Formula, Symmetry, Functional, Result
MoCoGa, I4mm, DFT (r2SCAN), resistivity times mean free path along worst axis 26.1 ×10⁻¹⁶ Ω m²
MnPt2Cu, P4/mmm, DFT (r2SCAN), resistivity times mean free path along worst axis 11.9 ×10⁻¹⁶ Ω m²
Ti4Mn3Al, P4/mmm, DFT (r2SCAN), resistivity times mean free path along worst axis 43.3 ×10⁻¹⁶ Ω m²; spin polarisation of current -9 %
Y6PdTe2, P-62m, r2SCAN+rVV10, resistivity times mean free path along worst axis 69.6 ×10⁻¹⁶ Ω m²; spin polarisation of current 31 %